Computed values

With DD-PBE0 on HSE06 geometries, we obtain for titanium replacing yttrium in cubic Y2O3 (charge 0, spin 1/2, on the Y site with 6 O at a mean 2.28 Å, about S6 symmetry, nucleus: O with 1 Ti at 2.15 Å and 3 Y at 2.28 to 2.32 Å, 2.15 Å from the atom with the most spin, mean of 6 alike) an isotropic hyperfine interaction with the oxygen-17 nucleus of 1.69 MHz, an A_dip(¹⁷O) (A∥ = A_iso + 2A_dip) of -1.94 MHz, a quadrupolar coupling constant χ of oxygen-17 of -1.50 MHz and a N↑ − N↓ in the atom's Voronoi cell of 0.011 electrons. Calculations on the band of the bend of SiH bonded to three Si (8 modes per cell) beside the reacting site before the step GaCl3(g) → GaCl2* + Cl* (at two bonded surface atoms (bare Si and bare Si)) on otherwise hydrogen-terminated Si(110) surface (1.3 nm² supercell) with PBEsol (remark: not checked against measurements; rough, from few k-points) yield an in-plane IR intensity per cell (x + y) of 2200 km/mol. Calculations on interstitial helium in TiAl3 (I4/mmm, #139) (p(He) = 1 bar, compound formation neglected) with PBEsol on rescaled r2SCAN geometries (remark: not checked against measurements) yield a log₁₀ solubility of He (He/host atomic ratio) at 100 °C of -50.4, a log₁₀ solubility of He (He/host atomic ratio) at 400 °C of -30.9 and a log₁₀ solubility of He (He/host atomic ratio) at 800 °C of -21.8. With DD-r2SCAN, we obtain for the complex formed by sulfur replacing oxygen and arsenic replacing silicon in quartz (SiO2) (P3221, #154) (lowest-energy configuration for each charge state) (remark: not checked against measurements) a lowest principal value of the force dipole tensor at defect charge q = -1, Fermi level at the top of the valence band (positive when it dilates the crystal) of 3.1 eV, an intermediate principal value of the force dipole tensor (elastic dipole, positive for dilation of the crystal) in the -1 charge state, EF at the valence band top of 6.0 eV and a maximum eigenvalue of the elastic dipole tensor Pij for q = -1 and EF = E_VBM (positive = expansive) of 13.2 eV. With PBEsol, we obtain for the band of the O-H stretch of weakly hydrogen-bonded OH bonded to two Al (the lower in wavenumber of 2 such; one mode per cell) at the reacting site before the step O-SiMe3* + TiCl4 → O-TiCl3* + SiMe3Cl (earlier: SiMe3(NMe2) binds at O-H and loses NMe2 as HNMe2) on hydroxylated α-Al2O3(0001) slab bearing 15.3 bridging OH per square nanometer of surface (1.4 nm² supercell) an average bond length for the stretching mode of 0.969 Å. With DD-r2SCAN, we obtain for platinum replacing zinc in wurtzite ZnO (P63mc, #186) (lowest-energy configuration for each charge state) (remark: the spin is unsure; not checked against measurements) a defect relaxation volume for q = 0 of 7.9 Å3, a slope of the defect formation energy versus biaxial strain in the (001) plane (tensile positive) for charge state 0 of -219 meV/%, a lowest slope of formation energy vs. tensile strain among defect orientations, uniaxial stress along [100], charge 0 of -114 meV/% and a strain sensitivity of the defect formation energy under [100] uniaxial tensile stress, signed maximum over orientations (q = 0) of -33 meV/%. With rev-vdW-DF2, we obtain for Co(EtCp)2 adsorbed on Si-terminated CoSi2(111) precovered with 8.1 H per nm² (1.49 nm² surface supercell) (remark: this method missed its lab check on clean surfaces; includes a transfer of charge that depends on the cell, and is probably overstated; the layer has a lower arrangement that the search missed; it binds differently on the clean surface) an E_ads − E_ads(clean surface), positive if weaker of 0.38 eV. Calculations on the gas-phase reaction SnCl2I2 + HI → SnClI3 + HCl with transition-state theory with Eckart tunneling on ωB97M-V//ωB97X-D3(BJ) (remark: this method missed its lab check on rates) yield a decadic logarithm of the fraction of reactive collisions in the infinite-pressure limit at 100 °C of -15.7, a decadic logarithm of the fraction of reactive collisions in the infinite-pressure limit at 200 °C of -13.3, a decadic logarithm of the fraction of reactive collisions in the infinite-pressure limit at 300 °C of -11.7 and a decadic logarithm of the fraction of reactive collisions in the infinite-pressure limit at 400 °C of -10.6. Calculations on a Si dangling bond (backed by one Ge, one O and one Si) with Sb in place of the Si near the interface of HfO2/SiO2 on Si0.5Ge0.5(001) strained to Si (0.6 Å deep in Si0.5Ge0.5, from interface 1 at its top (001) face bordering SiO2) with TASK (remark: one site in one model; shallow levels aren't counted) yield a lowest-energy charge state with the Fermi level at the Si0.5Ge0.5 valence band edge of 0.00 e and a stable charge state for the Fermi level at the Si0.5Ge0.5 conduction band minimum of -1 e. With LAK on r2SCAN geometries, we obtain for an O atom (bonded to 3 Ga; 2.77 Å from the defect) (the higher in coupling of 2 such) at an O vacancy with one H 2.9 Å away (charge -1; as H on metal; the missing O was bonded to 4 Ga; the metals nearest to the vacant site are Ga at 1.4 Å, Ga at 1.5 Å, Ga at 2.4 Å, Ga at 3.5 Å and Ga at 3.8 Å) in amorphous ternary oxide containing indium and gallium in a mole ratio of 1 to 5 (remark: such values missed their lab check; a learned potential made the glass; metals trap two of the electrons, and in HSE06 such forms are almost never as stable as charge +1) a ¹⁷O quadrupole coupling constant (C_Q) of 6.23 MHz. With LDA on r2SCAN+rVV10 geometries, we obtain for an (010)-oriented 180° domain boundary in polar orthorhombic HfO2, space group Pca2_1 (+1.5% a-axis and 0% b-axis strain transverse to the polar axis, tetragonal pattern maintained, polar layers half a cell out of registry) (remark: not checked against measurements) a domain-wall energy of 410.5 mJ/m² and a domain-wall migration barrier for a one-step shift of the whole wall, with O staying in its cation tetrahedron of 56.5 mJ/m². With RPBE//rev-vdW-DF2, we obtain for HCOOH* → COOH* + H* on Ir(111) precovered with 2.9 PF3/nm² (1.03 nm² surface supercell) (remark: any barrier to entering the layer is left out) an apparent activation barrier, referenced to the gas-phase reactant of 0.77 eV. Calculations on Nb on Sn's site next to Zn on Sn's site in rutile SnO2 (P42/mnm) (charge 0, spin 1/2, about Cs symmetry, nucleus: Sn with 6 O at 2.00 to 2.17 Å, 2.17 Å from the atom with the most spin) with DD-PBE0 on HSE06 geometries yield a N↑ − N↓ in the atom's Voronoi cell of -0.006 electrons. Calculations on vanadium (V, which isn't a vacancy) on Si's site in 3C-SiC (F-43m) (net spin 1 μB at charge 0 and 2 μB at charge -1) with HSE06 (remark: such values missed their lab check) yield a ΔE_rel at q = 0, initial geometry q = -1 of 0.37 eV, a Huang–Rhys factor in charge state 0, starting from the geometry of charge state -1 of 4.2, an effective phonon frequency ħΩ for charge state 0 in the 0/-1 configuration coordinate diagram of 81 meV, a ΔE_rel at q = -1, initial geometry q = 0 of 0.36 eV, a Huang–Rhys factor in charge state -1, starting from the geometry of charge state 0 of 4.2 and an effective phonon frequency ħΩ for charge state -1 in the 0/-1 configuration coordinate diagram of 79 meV. Calculations on the band of the up-and-down vibration of H bonded to three Ru (mixed with the in-plane vibration of H bonded to three Ru; 3 modes per cell) at the reacting site after the step SiH3* → SiH2* + H* (earlier: SiH4 dissociates at its bond to H) on Ru(0001) (clean) (1.0 nm² supercell) with r2SCAN+rVV10 (remark: not checked against measurements; other bonds also changed, which the equation doesn't show; the product may have lower forms) yield a surface-normal component of the infrared intensity per cell of 0.0 km/mol. With rev-vdW-DF2, we obtain for the reaction Si3H8* → SiH3SiH2* + SiH3* on Si-terminated IrSi(011) (axes b < a < c) precovered with 4.4 PF3 per nm² (1.57 nm² surface supercell) (remark: not checked against measurements; the surface itself rearranges; a bond is so stretched that an adsorbate may be little more than its pieces; an adsorbed state may be short-lived) a reaction energy for separately adsorbed reactants and products of -0.79 eV. Calculations on interstitial P in Ru2Al3 (I4/mmm) (under 1 bar of P2, if no compound forms) with RPBE on rescaled r2SCAN geometries (remark: not checked against measurements) yield a log₁₀ solubility of P (P/host atomic ratio) at 100 °C of -27.8, a log₁₀ solubility of P (P/host atomic ratio) at 400 °C of -17.8 and a log₁₀ solubility of P (P/host atomic ratio) at 800 °C of -13.2. With ωB97M-V/C-PCM//B3LYP-D4, we obtain for the aqueous cleavage of the Si-N bond of SiF3-NHSiH3 (a cluster model of silicon nitride) by F⁻ (2 further explicit waters, etchant at 1 mol/L, an alternative to the lowest path found, associative path) (remark: this method missed its lab check; ωB97M-V's Si-N barriers are far below those from measured etch rates) a Gibbs energy of activation at 25 °C taken as the largest increase from the reactants or any preceding minimum of 45.0 kJ mol⁻¹. Calculations on oxygen vacancy (V_O) in the vicinity of the Si4O5N2/Si(001) interface (4.8 Å deep in the a-Si4O5N2 layer measured from interface 2, bonded to 2 Si) with HSE06 (remark: one site in one model; one charge is only metastable; its rebonding leaves an atom further out short of a bond; not converged with the cell's size; this method missed its lab check) yield a thermodynamic transition level ε(+2/0) relative to the Si valence band maximum of -0.25 eV, a distance of the (+2/0) trap level below EC of Si of 1.38 eV, an Et − Ev (+2/0), a-Si4O5N2 of 2.11 eV and a trap depth below the conduction band of amorphous Si4O5N2, +2/0 transition of 3.90 eV. Calculations on PtAl2 (Fm-3m) (fluorite-type structure, in compression along [111], other stresses relaxed) with r2SCAN yield a [1-10] lateral strain at a longitudinal compressive strain of 0.8% of 0.3 %, a [1-10] lateral strain at a longitudinal compressive strain of 2% of 0.7 %, a [1-10] lateral strain at a longitudinal compressive strain of 4% of 1.4 % and a [1-10] lateral strain at a longitudinal compressive strain of 6% of 2.1 %. With LDA on r2SCAN+rVV10 geometries, we obtain for a shorted capacitor of polar (Pca21) Hf0.5Zr0.5O2 (001) between Mo(110) electrodes (8 cation planes thick, ordered alloy, bcc Mo strained to fit the film, abrupt single-domain model, polarization counted from cubic fluorite, with Ti in place of the metal of the electrode's first plane at its top interface) (remark: not checked against measurements; a band edge is near the Fermi level in r2SCAN+rVV10, so carriers may spill into the film; electrons in the film probably pin an interface's barrier) a change in mean electron barrier of both interfaces on polarization reversal (Pup − P_down) of -0.39 eV. Calculations on a Ga atom (bonded to 4 O; 2.92 Å from the defect) at interstitial H (charge -1; as a hydroxyl; nearest metals Ga at 2.4 Å, Ga at 2.6 Å, Ga at 2.8 Å, Ga at 2.9 Å and Ga at 3.1 Å) in amorphous ternary oxide containing gallium and zinc in a mole ratio of 2 to 1 with r2SCAN (remark: such values missed their lab check; a learned potential made the glass; metals trap two of the electrons; the sign means little, as η is near 1) yield a nuclear quadrupole coupling constant C_Q of ⁷¹Ga of 14.3 MHz and an asymmetry ηQ of the quadrupole coupling tensor of 1. With r2SCAN on HSE06 geometries, we obtain for the complex formed by silicon replacing zirconium and carbon replacing oxygen in monoclinic ZrO2 (P21/c, #14) (charge +1, spin 1/2, on the O site with 4 Zr at a mean 2.21 Å, about C1 symmetry, nucleus: O with 1 C at 1.43 Å and 3 Zr at 2.14 to 2.41 Å, 1.43 Å from the atom with the most spin) (remark: this charge is never the stable one) a quadrupolar coupling constant χ of oxygen-17 of -7.15 MHz and a N↑ − N↓ in the atom's Voronoi cell of 0.113 electrons. With optB88-vdW//rev-vdW-DF2, we obtain for the reaction Ni(tmeda)(CH3)Cl* + H* → Ni(tmeda)Cl* + CH4* on Al-terminated NiAl(100) (tmeda: tetramethylethylenediamine) (remark: this method puts whole depositions too far uphill; a bond is so stretched that an adsorbate may be little more than its pieces) a reaction energy for separately adsorbed reactants and products of -0.61 eV.